Formula, Symmetry, System, Method, Result
monoclinic BiTeS (110), C2/m, film 8.2 angstroms in thickness, DFT-PBEsol, avg. NN distance r_NN 2.687 Å; geometric slab thickness excluding atomic radii 6.503 Å; shortest nearest-neighbor distance 2.554 Å
Nb8Ru, I4/mmm, "(101) surface, 6.1 Å film", DFT-r2SCAN, avg. NN distance r_NN 2.622 Å; geometric slab thickness excluding atomic radii 4.897 Å; shortest nearest-neighbor distance 2.515 Å
tetragonal Pd5Ag4Zn (110), P4/mmm, film 8.0 angstroms in thickness, DFT-r2SCAN, avg. NN distance r_NN 2.713 Å; geometric slab thickness excluding atomic radii 6.345 Å; shortest nearest-neighbor distance 2.544 Å
cubic CaPtSi (001), P213, film 12.6 angstroms in thickness, DFT-r2SCAN, avg. NN distance r_NN 2.557 Å; geometric slab thickness excluding atomic radii 11.60 Å; shortest nearest-neighbor distance 2.272 Å
tetragonal YbNi2Ge2 (100), I4/mmm, film 8.0 angstroms in thickness, DFT-r2SCAN, avg. NN distance r_NN 2.428 Å; geometric slab thickness excluding atomic radii 6.444 Å; shortest nearest-neighbor distance 2.289 Å
hexagonal HfTaB4 (11-20), P6/mmm, film 7.8 angstroms in thickness, DFT-r2SCAN, avg. NN distance r_NN 2.002 Å; geometric slab thickness excluding atomic radii 6.377 Å; shortest nearest-neighbor distance 1.771 Å
hexagonal V4GeSiN2 (11-20), P-6m2, film 5.9 angstroms in thickness, DFT-r2SCAN, avg. NN distance r_NN 2.073 Å; geometric slab thickness excluding atomic radii 4.829 Å; shortest nearest-neighbor distance 1.872 Å
trigonal HfTi2MoN4 (11-20), P-3m1, film 4.4 angstroms in thickness, DFT-r2SCAN, avg. NN distance r_NN 2.066 Å; geometric slab thickness excluding atomic radii 3.196 Å; shortest nearest-neighbor distance 2.029 Å
rhombohedral RuNiCu2 (11-20), R3m, film 5.1 angstroms in thickness, DFT-PBEsol, avg. NN distance r_NN 2.416 Å; geometric slab thickness excluding atomic radii 3.634 Å; shortest nearest-neighbor distance 2.399 Å
SrMg2Ir2, -, "(100) film, about 11 Å thick (on the ordered crystal's own axes), with Co for the outermost Ir", DFT-PBEsol, avg. NN distance r_NN 2.610 Å; separation of the outermost nuclei along the surface normal 8.583 Å; nearest-neighbor distance between a substituted site and the rest of the film 2.625 Å
rhombohedral InGa4AsSb4 (11-20), R3m, film 4.3 angstroms in thickness, DFT-r2SCAN, avg. NN distance r_NN 2.567 Å; geometric slab thickness excluding atomic radii 3.148 Å; shortest nearest-neighbor distance 2.400 Å
Ti4VN4, I4/m, "(001) surface, 8.4 Å film", DFT-r2SCAN, avg. NN distance r_NN 2.018 Å; geometric slab thickness excluding atomic radii 6.513 Å; shortest nearest-neighbor distance 1.989 Å
orthorhombic LaNi2Al5 (010), Immm, film 7.0 angstroms in thickness, DFT-r2SCAN, avg. NN distance r_NN 2.467 Å; geometric slab thickness excluding atomic radii 5.920 Å; shortest nearest-neighbor distance 2.296 Å
orthorhombic YPd2Ga (100), Pnma, film 10.9 angstroms in thickness, DFT-r2SCAN, avg. NN distance r_NN 2.621 Å; geometric slab thickness excluding atomic radii 9.753 Å; shortest nearest-neighbor distance 2.484 Å
orthorhombic TiMo3 (010), Cmmm, film 11.2 angstroms in thickness, DFT-r2SCAN, avg. NN distance r_NN 2.683 Å; geometric slab thickness excluding atomic radii 9.109 Å; shortest nearest-neighbor distance 2.648 Å
MnPd3Al4, P4/mmm, "(110) surface, 4.2 Å film", DFT-PBEsol, avg. NN distance r_NN 2.561 Å; geometric slab thickness excluding atomic radii 2.174 Å; shortest nearest-neighbor distance 2.545 Å